{"compound": "wurtzite GaN", "space_group": "P63mc", "system": "O on N's site next to a vacancy of Ga, net spin 1 μB at charge +1 and 2 μB at charge 0", "method": "hybrid DFT (HSE06)", "remark": "the spin is unsure; may be a broken-symmetry spin state; the carrier changes its orbital on the way; from an extrapolated curve; such barriers missed their lab check, and real ones can be far lower", "hole capture barrier E_b (classical, CCD, initial charge state q = 0) [eV]": 0.02}
{"compound": "product complex of the gas-phase protolysis Al(N(CH3)2)3 + N2H4 → Al(N(CH3)2)2(NH2NH) + HN(CH3)2", "system": "singlet", "method": "ωB97X-D3(BJ)", "Al–N distance (bond broken in the reaction) [Å]": 2.03, "Mayer bond order for the aluminum–nitrogen bond that undergoes cleavage in the reaction": 0.56, "H–N distance (bond broken in the reaction) [Å]": 2.47, "Mayer bond order for the hydrogen–nitrogen bond that undergoes cleavage in the reaction": 0.00, "separation of the aluminum and nitrogen atoms between which the reaction forms a bond [Å]": 1.83, "Mayer bond order for the aluminum–nitrogen bond established in the course of the reaction": 1.05}
{"compound": "polar Pca2₁ phase of ZrO2 with 12.5 cat.% Ti", "system": "clamped to the polar phase's (001) plane at +2% biaxial strain, in its own lowest orientation, one quasi-random Zr28Ti4O64 cell", "method": "r²SCAN+rVV10", "remark": "not checked against measurements", "min(a_pc, b_pc, c_pc) [Å]": 4.983, "intermediate edge length of the pseudocubic cell [Å]": 5.117, "longest edge of the pseudocubic cell [Å]": 5.365}
{"compound": "Si0.5Ge0.5(100)-(2×1) slab with every dimer atom bonded to a single Cl", "system": "etch step (*GeCl)(*Si)2SiCl + Cl(g) → (*Si)2SiCl2 + *GeCl• (Cl• breaking the Si-Ge dimer bond, from the Si side), at a site where one Si atom starts bonded to Cl at 2.05, Si at 2.35, Si at 2.36, Ge at 2.47 Å, 1.22 nm² cell", "method": "rev-vdW-DF2//r²SCAN+rVV10", "remark": "not checked against measurements; one random arrangement of the alloy; without the halogen atom's spin-orbit coupling", "energy of adsorption before the reaction step (negative if bound) [eV]": -0.36, "ΔE_rxn (separated reactants → product) [eV]": -1.90}
{"compound": "the aqueous cleavage of the Ge-Si bond of GeH2-Si on an edge of a ten-atom cage cut from silicon and capped with H, as on a (100) face, with Si elsewhere (a cluster model of SiGe) by OH⁻", "system": "3 further explicit waters, etchant at 1 mol/L, direct path with no adduct", "method": "r²SCAN-D4/SMD//B3LYP-D4", "remark": "this method missed its lab check", "G_rel of the reactant complex (RC) at 25 °C, with the infinitely separated reactants set to zero [kJ mol⁻¹]": 30.0, "Gibbs free energy change from the separated reactants to the bond-cleaved intermediate bearing a new group on the central atom at 25 °C [kJ mol⁻¹]": 85.5, "ΔG of TS2 vs. separated reactants (H transfer, 25 °C) [kJ mol⁻¹]": 98.9, "relative Gibbs energy of the post-reaction complex (25 °C, separated reactants as zero) [kJ mol⁻¹]": 47.3}
{"compound": "dissociation of adsorbed HCOOH into adsorbed CHOH and O on Ir(111) at an EtCp precoverage of 1.9 nm⁻²", "system": "1.61 nm² cell", "method": "optB88-vdW//rev-vdW-DF2", "remark": "the same calculation in rev-vdW-DF2 missed its lab check on clean surfaces' barriers", "reaction barrier measured from the adsorbed reactant [eV]": 0.87, "reverse barrier referenced to the products adsorbed separately [eV]": 0.63}
{"compound": "a free-standing (010) film of 6 cation layers cut from polar orthorhombic (Pca21) HfO2", "system": "polar axis c, at -3% biaxial strain, bare", "method": "r²SCAN+rVV10", "remark": "not checked against measurements; it may have no barrier to the lower form; only metastable", "surface stress f_xx (x along the 4.89 Å cell edge, tensile > 0) [N/m]": 3.95, "surface stress ⊥ 4.89 Å cell edge (+ tensile, − compressive) [N/m]": 5.20, "magnitude of the surface shear stress along the 4.89 Å cell edge [N/m]": 0.01}
{"compound": "α-alumina", "space_group": "R-3c, rhombohedral", "system": "Cu interstitial, net spin 1 μB at charge +2 and 0 μB at charge +1", "method": "HISS", "remark": "such barriers missed their lab check, and real ones can be far lower", "nonradiative hole capture barrier in the Marcus approximation, charge state +1 before capture [eV]": 0.54}
{"compound": "a free-standing (10-10) film of 4 cation layers cut from hexagonal (P-3m1) La2O3", "system": "indexed on a 3.9 × 3.9 × 6.1 Å cell, 2×1 cell, with 2 H2O taken up on each face per 48 Å² cell", "method": "LDA on r²SCAN+rVV10 geometries", "remark": "not checked against measurements", "energy referenced to the hexagonal bulk (P-3m1) and free H2O at 0 K [meV per cation]": 1.4}
{"compound": "shorted MIM structure with TiC(001) plates and a (001)-oriented P4mm PbZr0.5Ti0.5O3 insulator", "system": "17 cation planes thick, ending in PbO, ordered alloy, rock-salt TiC strained to fit the film, abrupt single-domain model", "method": "RPBE on r²SCAN+rVV10 geometries", "remark": "the same calculation in r2SCAN+rVV10 missed its lab check; the electrode is strained by up to 7.7%; a band edge is near the Fermi level in r2SCAN+rVV10, so carriers may spill into the film; includes any change in the interface's bonding", "n-type SBH difference between polarization states (away from minus toward the electrode) [eV]": 1.37}
{"compound": "cubic gallium antimonide (GaSb)", "space_group": "F-43m, cubic", "system": "in uniaxial strain normal to (111), lateral lattice held", "method": "RPBE", "true stress at 1.2% elongation [GPa]": 0.99, "true stress at 3% elongation [GPa]": 2.39, "true stress at 6% elongation [GPa]": 4.35, "true stress at 9% elongation [GPa]": 5.83, "true stress at 12% elongation [GPa]": 6.79, "true stress at 15% elongation [GPa]": 7.02}
{"compound": "Nb3/Cu(100)", "system": "unreacted with the surface", "method": "r²SCAN+rVV10", "remark": "this method missed its lab check", "heaped or upright minus flat-lying energy difference [eV]": 2.03}
{"compound": "bare, unpassivated (-111) surface of the monoclinic polymorph of ZrO2", "system": "surface Zr atom (bonded to 6 O, and to C of the adsorbate; 0.7 Å below the adsorbate-free surface's top heavy atom; one of 2 alike) beside the adsorbed product of the step ZnEt* → Zn* + Et* (earlier: ZnEt2 dissociates at its bond to Et), coverage 0.75 per nm²", "method": "HSE06 ΔSCF on r²SCAN+rVV10 geometries", "remark": "its lab check passed, but had no case like this; the product may have lower forms; less sure for a transition metal in a compound", "ΔBE(Zr 3d5/2) vs. the substrate peak [eV]": -0.52}
{"compound": "HfZrO4", "space_group": "Pc", "system": "interstitial N, net spin 1 μB at charge -2 and 0 μB at charge -3", "method": "DD-r²SCAN", "remark": "one charge is never the lowest (negative U); the same atoms are lower as another defect; the host also self-traps holes; such values missed their lab check", "0 K emission peak width (FWHM) for capture of a VBM hole by the -3 charge state [eV]": 0.54}
{"compound": "gallium phosphide (GaP)", "system": "Ar interstitial", "method": "DD-RSH-CAM", "remark": "the carriers may be the host's own; a lower state may be missing; this method missed its lab check", "max. stable charge state q [e]": 2, "minimum stable charge q_min [e]": 0.00}
{"compound": "V_O defect in the vicinity of the interface between HfO2 and the Ga-terminated (001) surface of GaAs", "system": "4.4 Å into the amorphous HfO2 from interface 2, the lower cation-terminated (001) face of GaAs against HfO2, at a site bonded to 3 Hf", "method": "TASK", "remark": "one site in one model; a lower structure may be missing; the same calculation in HSE06 missed its lab check", "effective correlation energy U (negative for negative-U behavior), charge state +1 [eV]": 0.56}
{"compound": "the reaction SiCl4* → SiCl3* + Cl* on Ni/Si-terminated NiSi(111) precovered with 1.3 iPr-amd per nm²", "system": "1.54 nm² cell, iPr-amd: N,N'-diisopropylacetamidinate", "method": "RPBE//rev-vdW-DF2", "remark": "DFT didn't follow the whole path", "E_TS relative to the gas-phase reactant [eV]": 1.70}
{"compound": "SiO2(101) surface (α-cristobalite) bearing 4.9 OH/nm² as single silanols", "system": "reaction O-Ni(acac)* + N2H4 → O-Ni(NHNH2)* + Hacac (co-reactant's ligand exchange; following O-H* + Ni(acac)2 → O-Ni(acac)* + Hacac; the grafted Ni is bonded to one O and one OH of the surface), 1.63 nm² cell", "method": "transition-state theory on ωB97M-V//r²SCAN+rVV10", "remark": "r2SCAN+rVV10 missed its lab check on barriers; a spin crossing wasn't calculated; the products lie above the transition state", "log₁₀ of the rate of crossing the barrier from the gas, per free site, in s⁻¹, at p = 1 Torr and T = 100 °C": -3.9, "log₁₀ of the rate of crossing the barrier from the gas, per free site, in s⁻¹, at p = 1 Torr and T = 200 °C": -3.0, "log₁₀ of the rate of crossing the barrier from the gas, per free site, in s⁻¹, at p = 1 Torr and T = 300 °C": -2.3, "log₁₀ of the rate of crossing the barrier from the gas, per free site, in s⁻¹, at p = 1 Torr and T = 400 °C": -1.9, "log10(k/s⁻¹) from the adsorbed state at 100 °C": -2.8, "log10(k/s⁻¹) from the adsorbed state at 200 °C": 0.6}
{"compound": "amorphous oxide of In and Zn in the atomic ratio 5:1", "system": "In atom (neighbours O at 2.14, 2.15, 2.19, 2.20, 2.25 and 2.32 Å; nearest metal In at 3.27 Å; 2.37 Å from the defect) at interstitial H (charge +1; as a hydroxyl; nearest metals Zn at 2.3 Å, In at 2.4 Å, In at 2.4 Å, In at 2.6 Å and In at 3.7 Å)", "method": "HSE06 ΔSCF on r²SCAN geometries", "remark": "not checked against measurements; a learned potential made the glass; without the cell's charged background, about 0.2 eV higher per unit of positive charge", "ΔE_B(In 3d) with respect to the pristine-film In average [eV]": 0.11}
{"compound": "H-decorated O vacancy near the interface of amorphous HfO2 on amorphous Al2O3", "system": "0.1 Å into the amorphous Al2O3 from interface 1", "method": "hybrid DFT (HSE06)", "remark": "one site in one model; a metastable level; the glass itself may hold the carrier; the passivant doesn't stay bonded at the defect; its depth differs with its charge; this method missed its lab check", "E_t − E_v (+3/+2), a-HfO2 [eV]": 4.88}
{"compound": "silicon (amorphous, hydrogenated, 10 at.% H, cell formula H12Si108)", "system": "reaction Si-H + NH3 → Si-NH2 + H2 of one molecule with one Si-H bond, at one 1.5 Å bond picked for a low transition state, with the attacked Si bonded to H at 1.50, Si at 2.35, Si at 2.36 and Si at 2.38 Å, and the leaving H to 1 Si", "method": "r²SCAN on r²SCAN+rVV10 geometries", "remark": "the same calculation in r2SCAN+rVV10 missed its lab check on reaction energies; a learned potential made the glass; some cells of the glass have a lower form", "overall reaction energy from the separated molecule and glass to the reacted glass and gaseous by-product (negative if exothermic) [eV]": -0.26}
{"compound": "4H-silicon carbide", "system": "P substitutional on C paired with a Mg substitutional on Si, on the quasi-cubic site of C and the quasi-cubic site of Si, net spin 2 μB at charge +1 and 1 μB at charge 0", "method": "DD-r²SCAN", "remark": "the spin is unsure", "mass-weighted atomic displacement between the relaxed +1 and 0 charge states [amu^½ Å]": 0.93, "largest atom displacement on changing charge state, +1/0 [Å]": 0.07}
{"compound": "HfSiO4 glass", "system": "reaction Si-O + CH3OH → Si-OCH3 + H-O of one molecule with one Si-O bond, at the bond with the lowest transition state found", "method": "PBE0-D3(BJ) on r²SCAN+rVV10 geometries", "remark": "barely checked against measurements; a learned potential made the glass; probably about 0.2 eV too low, to judge by coupled cluster on molecules; the search is unsure in glasses with a metal; the molecule may have easier ways to react; the attacked bond doesn't fully break; includes the molecule's move from another atom, where it may react more easily", "energy barrier relative to the most stable pre-reaction complex at the bond [eV]": 1.41}
{"compound": "tetragonal iridium oxide (IrO2)", "space_group": "P4_2/mnm, tetragonal", "system": "vacancy-mediated migration of Sn, on Ir's site, paired with a vacancy of Ir", "method": "PBEsol on r²SCAN geometries", "remark": "the same calculation in r2SCAN missed its lab check; a structure wasn't relaxed in its final electronic state", "activation energy of diffusion at a fixed vacancy concentration [eV]": 4.69}
{"compound": "Zn2SnO4 (P4122) doped with 1.5×10^21 cm^-3 H on O sites (3.12% substitution)", "system": "periodic array of neutral dopants, site beside 3 Zn and 1 Sn, at the undoped r2SCAN lattice, site symmetry 1, no spin-orbit coupling", "method": "LAK on r²SCAN geometries", "remark": "the same calculation in HSE06 missed its lab check", "electron optical mass parallel to c for the rigid-band host at equal carrier concentration [mₑ]": 0.460, "free-carrier optical mass for light polarized perpendicular to c (rigid-band host, equal electron concentration) [mₑ]": 0.470}
{"compound": "clean Ni(111) single-crystal surface", "system": "ordered monolayer of the thiol C6HF5S (R-SH → RS* + ½ H2, R = pentafluorophenyl), 2.75 molecules per nm², 1 per cell", "method": "optB88-vdW on rev-vdW-DF2 geometries", "remark": "not checked against measurements; uncertain by about 0.2 μB; a lower structure may have been missed", "change in the ferromagnetic slab's spin magnetic moment on monolayer formation [μB per molecule]": -0.8}
{"compound": "a-Si3N4 surface model with NH2 and NH terminations (areal densities of 4.3 and 4.3 nm⁻², respectively)", "system": "band of the Si-N stretch of NH2 bonded to Si (the lower in wavenumber of 2 such; 2 modes per cell) at the reacting site after the step N-H* + SiMe3(NMe2) → N-SiMe3* + HNMe2, 1.2 nm² cell", "method": "r²SCAN+rVV10", "remark": "such values missed their lab check in r2SCAN+rVV10; one small patch, and a learned potential made the glass; the product may have lower forms", "lowest harmonic normal-mode frequency within the band [cm⁻¹]": 796, "harmonic vibrational frequency of the band's highest mode [cm⁻¹]": 811}
{"compound": "cubic tungsten (W)", "space_group": "Pm-3n, cubic", "system": "Mo in solid solution", "method": "RPBE on r²SCAN geometries", "remark": "the same calculation in r2SCAN missed its lab check on differences between solutes", "Q_vac (equilibrium, from the most stable site) [eV]": 6.19}
{"compound": "polar orthorhombic (Pca21) HfO2 with Al on 6.25% of the cation sites, Gd on 6.25% of the cation sites and compensating vacancies on 3.12% of the O sites", "system": "stress-free, one quasi-random Hf28Al2Gd2O62 cell, uniform polarization reversal with the polar and spacer layers swapping roles", "method": "DFT (PBEsol)", "remark": "not checked against measurements; the polar phase is strongly distorted", "polarization reversal barrier [meV per formula unit]": 34.3, "energy of the switched state relative to the initial state, with the dopant sites unchanged [meV per formula unit]": 26.9, "spontaneous polarization P_s (half the switched charge along c) [μC cm⁻²]": 34.0}
{"compound": "uncovered (10-10) surface of hexagonal wurtzite-type ZnO", "system": "ordered monolayer of the carboxylic acid C12H24O3 (R-COOH → RCOO* + H*, R = 11-hydroxyundecyl, H* on a surface anion), 2.98 molecules per nm², 1 per cell", "method": "BEEF-vdW on rev-vdW-DF2 geometries", "remark": "this kind of calculation missed its lab check; such changes were mostly too negative", "ΔΦ (vacuum level shift, no band bending) [eV]": -0.61}
{"compound": "aqueous conversion of [Hf(C3H4O3)(H2O)6]²⁺ (dodecahedral, singlet, ligand bound by 1 alcohol O and 1 carboxyl O) to [Hf(C3H5O3)(OH)(H2O)4]²⁺ (pentagonal bipyramidal, singlet, ligand bound by 1 alcohol OH and 1 carboxyl O, protonated at coordinated alcohol O)", "system": "balanced by liquid water; ligand, in any protonation state: L-lactate", "method": "r²SCAN-D4/SMD//B3LYP-D4 with no outer waters", "remark": "not checked against measurements", "ΔG⦵ at 25 °C [kJ mol⁻¹]": -1.4}
{"compound": "outward migration of hydrogen at Rh(100)", "system": "the most weakly bound atom of an adsorbed layer of 15.5 H atoms/nm² (9 per cell), with the others left on the surface, from its most stable site up to 2.15 Å deep to that on the surface", "method": "r²SCAN+rVV10 on rescaled rev-vdW-DF2 geometries", "remark": "not checked against measurements", "E_a (overall, without ZPE) [eV]": 0.23}